First-principles data

formula; symmetry; method; result
AgAl2Ni; Fm-3m, cubic; PBEsol; "stiffness matrix element C44 76.72 GPa; free-carrier plasma energy averaged over all directions 7.113 eV; (ρλ)_avg over directions 10.28 10⁻¹⁶ Ω m²; Poisson's ratio ν_H in the Hill approximation 0.364; aggregate compressional wave velocity V_P 5.457 km/s; transverse acoustic velocity v_T in polycrystalline form 2.524 km/s"
SrMgTe2; R-3m; MACE-MPA-0 (machine-learned potential); "stiffness matrix element C44 23.54 GPa; Poisson's ratio ν_H in the Hill approximation 0.279; aggregate compressional wave velocity V_P 3.708 km/s; transverse acoustic velocity v_T in polycrystalline form 2.053 km/s; Debye temperature from elastic constants 215.2 K"
LiZrBi; P4/nmm; MACE-MPA-0 (machine-learned potential); "stiffness matrix element C44 9.61 GPa; Poisson's ratio ν_H in the Hill approximation 0.279; aggregate compressional wave velocity V_P 2.717 km/s; transverse acoustic velocity v_T in polycrystalline form 1.505 km/s; Debye temperature from elastic constants 171.9 K"
HfZr2CN2; I4mm; PET-OMAD-S (machine-learned potential); "stiffness matrix element C44 120.4 GPa; Poisson's ratio ν_H in the Hill approximation 0.236; aggregate compressional wave velocity V_P 6.867 km/s; transverse acoustic velocity v_T in polycrystalline form 4.039 km/s; Debye temperature from elastic constants 583.0 K"
Rb2MoH4Br2; I4/mmm; PBEsol; stiffness matrix element C44 0.27 GPa
AlCuPtRu; F-43m, cubic; N12; "stiffness matrix element C44 112.6 GPa; Poisson's ratio ν_H in the Hill approximation 0.324; aggregate compressional wave velocity V_P 5.131 km/s; transverse acoustic velocity v_T in polycrystalline form 2.617 km/s; Debye temperature from elastic constants 368.9 K"
Al4As3Sb; R3m; MACE-MPA-0 (machine-learned potential); "stiffness matrix element C44 27.39 GPa; Poisson's ratio ν_H in the Hill approximation 0.313; calculated Vickers hardness (empirical relation) 4.637 GPa; aggregate compressional wave velocity V_P 5.435 km/s; transverse acoustic velocity v_T in polycrystalline form 2.837 km/s; Debye temperature from elastic constants 324.4 K"
Ca4HgO5; I4/m, tetragonal; MACE-MPA-0 (machine-learned potential); "stiffness matrix element C44 62.74 GPa; Poisson's ratio ν_H in the Hill approximation 0.285; aggregate compressional wave velocity V_P 5.698 km/s; transverse acoustic velocity v_T in polycrystalline form 3.122 km/s; Debye temperature from elastic constants 427.5 K"
AlLuO6W; P312, trigonal; PET-OMAD-S+D3(BJ) (machine-learned potential); "stiffness matrix element C44 58.08 GPa; Poisson's ratio ν_H in the Hill approximation 0.316; aggregate compressional wave velocity V_P 5.056 km/s; transverse acoustic velocity v_T in polycrystalline form 2.623 km/s; Debye temperature from elastic constants 389.8 K"
C2V2Zr; R-3m, rhombohedral; SevenNet-0 (machine-learned potential); "stiffness matrix element C44 101.3 GPa; Poisson's ratio ν_H in the Hill approximation 0.294; aggregate compressional wave velocity V_P 7.196 km/s; transverse acoustic velocity v_T in polycrystalline form 3.885 km/s; Debye temperature from elastic constants 561.5 K"
AgAl4Ti5; P4/mmm, tetragonal; PET-MAD-S 1.6 (machine-learned potential); "stiffness matrix element C44 100.7 GPa; Poisson's ratio ν_H in the Hill approximation 0.262; aggregate compressional wave velocity V_P 6.464 km/s; transverse acoustic velocity v_T in polycrystalline form 3.672 km/s; Debye temperature from elastic constants 480.2 K"
Au5Ni; P4/mmm, tetragonal; EAM (force field); "stiffness matrix element C44 48.10 GPa; Poisson's ratio ν_H in the Hill approximation 0.408; aggregate compressional wave velocity V_P 3.349 km/s; transverse acoustic velocity v_T in polycrystalline form 1.320 km/s; Debye temperature from elastic constants 176.8 K"